At the r2SCAN+rVV10 level, the band of the Si-H stretch of SiH bonded to three Si (one mode per cell) at the reacting site after the step GeH4(g) → GeH3* + H* (at two bonded surface atoms (bare Si and bare Si)) on otherwise hydrogen-covered silicon (110) face (1.3 nm² supercell) (remark: not checked against measurements; the product may have lower forms) shows an infrared intensity (per cell, field normal to the surface) of 9.2 km/mol.
According to DFT (PBEsol), the band of the Ru-O stretch of O bonded to C and three Ru (2 modes per cell) at the reacting site after the step MeOH → OMe* + H* (MeOH dissociates at a bond to H) on Ru(0001) with hcp-site O at one-quarter-monolayer coverage in a (2×2) arrangement (1.0 nm² supercell) (remark: not checked against measurements; the product may have lower forms) has an infrared intensity (per cell, field normal to the surface) of 0.9 km/mol.
According to DFT (PBEsol), the band of the umbrella of CH3 bonded to C (mixed with the bend of CH bonded to two C and O; 2 modes per cell) at the reacting site after the step O-AlMe(OiPr)* + H2O → O-Al(OH)(OiPr)* + CH4 (earlier: AlMe2(OiPr) monomer binds at O-H and loses Me as CH4) on amorphous InGaZnO4 with 6.9 OH per nm² (1.2 nm² cell) (remark: not checked against measurements; one small patch, and a learned potential made the glass; the product may have lower forms) has an infrared intensity (per cell, field normal to the surface) of 5.6 km/mol.
According to DFT (PBEsol), the band of the O-H stretch of hydrogen-bonded OH bonded to two Hf (the highest in wavenumber of 3 such; one mode per cell) at the reacting site after the step O-H* + TiCl4 → O-TiCl3* + HCl on hydroxyl-terminated monoclinic HfO$_2$($\bar{1}$11) with 2.3 terminal and 2.3 bridged OH per nm² (1.3 nm² supercell) (remark: not checked against measurements; the product may have lower forms; rough, from few k-points) has an infrared intensity (per cell, summed over both in-plane directions) of 1000 km/mol.
At the r2SCAN+rVV10 level, the band of the O-H stretch of weakly hydrogen-bonded OH bonded to Si (one mode per cell) at the reacting site after the step O-H* + HfCl4 → O-HfCl3* + HCl on α-cristobalite SiO2(101) with 2.4 OSiMe3 and 2.4 OH per nm² (1.6 nm² cell) (remark: not checked against measurements; one of several forms of this termination; the product may have lower forms) shows an infrared intensity (per cell, field normal to the surface) of 17 km/mol.
At the r2SCAN+rVV10 level, the band of the rock of CH3 bonded to N (mixed with the antisymmetric N-C stretch of CH3 bonded to N; the 4th highest in wavenumber of 4 such; one mode per cell) at the reacting site before the step NMe2* + H* → HNMe2 (earlier: HNMe2 dissociates at a bond to H) on bare molybdenum (110) substrate (1.1 nm² supercell) (remark: not checked against measurements) shows an infrared intensity (per cell, field normal to the surface) of 0.0 km/mol.
According to DFT (PBEsol), the band of the free N-H stretch of hydrogen-bonded NH2 bonded to Hf and Si (the lower in wavenumber of 2 such; one mode per cell) at the reacting site after the step N-HfCl(NH2)2* + NH3 → N-Hf(NH2)3* + HCl (earlier: HfCl4 binds at N-H and loses Cl as HCl, then NH3 replaces the grafted group's Cl with NH2, releasing HCl (twice)) on β-Si$_3$N$_4$(0001) (NH$_2$: 6.0 nm⁻², NH: 6.0 nm⁻²) (1.5 nm² supercell) (remark: not checked against measurements; the product may have lower forms) has an infrared intensity (per cell, field normal to the surface) of 3.3 km/mol.
According to DFT (PBEsol), the band of the antisymmetric Si-N stretch of NH bonded to two Si (mixed with the Si-N stretch of NH2 bonded to Si; 3 modes per cell) on amorphous Si$_2$N$_2$O with surface NH$_2$ (1.7 nm⁻²), OH (3.4 nm⁻²) and NH (3.4 nm⁻²) (1.2 nm² supercell) (remark: not checked against measurements; one small patch, and a learned potential made the glass; rough, from few k-points) has an infrared intensity (per cell, summed over both in-plane directions) of 120 km/mol.
According to rev-vdW-DF2, the band of the O-H stretch of hydrogen-bonded OH bonded to Hf and two La (one mode per cell) at the reacting site before the step O-HfCl3* + H2O → O-HfCl2(OH)* + HCl (earlier: HfCl4 binds at O-H and loses Cl as HCl) on hydroxylated hexagonal La2O3(0001), with 10.0 OH per nm² (1.2 nm² cell) (remark: not checked against measurements; one of several forms of this termination) has an infrared intensity (per cell, field normal to the surface) of 0.3 km/mol.